Simulation summary

With PBE, we obtain for SiGe (Pmma) (+1% biaxial strain in the (001) plane, other dimensions held) a softest optical mode frequency at q = 0 (negative if unstable) of 98.16 cm⁻¹. With SevenNet-l3i5 (machine-learned potential), we obtain for ZrCr3N4 (R-3m, rhombohedral) (remark: without LO-TO splitting) a highest-frequency Γ mode without LO–TO splitting of 629 cm⁻¹. With PBE, we obtain for KI (P63/mmc) (at 1 GPa) a length of lattice vector a of 4.830 Å, a length of lattice vector c of 8.511 Å, a mass per unit volume of 3.205 g cm⁻³, a mean nearest-neighbor separation of 3.508 Å, a shortest I–X distance (X in the first shell) of 3.508 Å and a largest I–ligand distance in the first coordination shell of 3.508 Å. In experiments on KI (NaCl type, Fm-3m) at ambient pressure, the density is 3.12 g/cm³. Calculations on CdZnO2 (P3m1, trigonal) (biaxially strained by +0.5% in the (0001) plane) with PBE yield a strain energy Es of 0.257 meV atom⁻¹ and an average in-plane normal stress (+ tensile, − compressive) of 0.681 GPa. With RPBE, we obtain for Ag2InSn (P3m1, trigonal) (+2% equibiaxial strain in (0001), other strain components zero) (remark: doubtful) an average DOS within approximately ±0.2 eV of the Fermi level of 0.331 states/eV per atom. Calculations on 3C-SiC (F-43m) with PET-OMat-S (machine-learned potential) yield an empirical-model Hv of 28.00 GPa, an aggregate compressional wave velocity VP of 12.00 km s⁻¹, a transverse sound velocity vt of the polycrystalline aggregate of 7.639 km s⁻¹ and a θD^el of 1143 K. Experiment gives it a microindentation hardness of 25.5 GPa (β), a longitudinal speed of sound of 11.2 km/s (cubic) and a Debye temperature of 1200 K (3C). Experiment gives SiC (phase not stated) a transverse speed of sound of 7600 m/s, or 7.6 km/s (ceramic, 1.8% porosity). Calculations on Cu3Sc2AlO6 (C2/m, monoclinic) (lattice parameters set to Cu3In2AlO6 values) with PBE0 yield a calculated Eg^dir of 4.277 eV. With MACE-MPA-0 (machine-learned potential), we obtain for Sr2HfSnO6 (P4/m, tetragonal) (remark: without LO-TO splitting) a highest-frequency Γ mode without LO–TO splitting of 722 cm⁻¹. Calculations on InGa2AlSb4 (P1, triclinic) (P1 ordering, 80% unlike pairs) with PBE yield a ΔE vs. Cm order of -1.024 meV atom⁻¹. Calculations on WHfSi2 (Pmc2_1, orthorhombic) with LDA (remark: doubtful: it includes the strain energy of another functional's geometry) yield an E_form of -0.4 eV atom⁻¹. Calculations on WSTe (R3m, rhombohedral) with PBE+D3(BJ) yield a mass per unit volume of 9.345 g cm⁻³, a mean nearest-neighbor separation of 2.523 Å, a length of lattice vector a of 3.324 Å, a length of lattice vector c of 19.13 Å and an average W-site bond length (3 nearest neighbors) of 2.424 Å. Calculations on ZrMoN2 (Pmma, orthorhombic) with SevenNet-l3i5 (machine-learned potential) yield an atomic volume of 11 Å³ per atom.